Computed values

| Formula | Symmetry | Method | Result |
|---|---|---|---|
| Sr2OIBr | C2/m | r²SCAN+rVV10 | magnitude of CQ(I) 39.2 MHz; I NQR frequency ν_NQR (highest line) 11.0 MHz; EFG tensor eigenvalue Vzz for Br 5.90 ×10²¹ V/m²; EFG asymmetry (Br) 0.35; magnitude of CQ(Br) 44.1 MHz; Br NQR frequency ν_NQR (highest line) 22.5 MHz |
| TiV5(PO4)6 | P1 | r²SCAN+U | average Bader charge of Ti 2.47 e; average Bader charge of V 1.98 e; average Bader charge of P 3.91 e; average Bader charge of O -1.49 e |
| Li3BiMnO6 | C2 | HSE06 | theoretical min. direct gap 3.64 eV; theoretical energy gap including spin-orbit interaction 3.60 eV |
| CaPd6Ag6 | Immm | r2SCAN | colour parameter L* 79; CIELAB a* (+ red, − green) 2; colour coordinate b* 4; chroma C* 5 |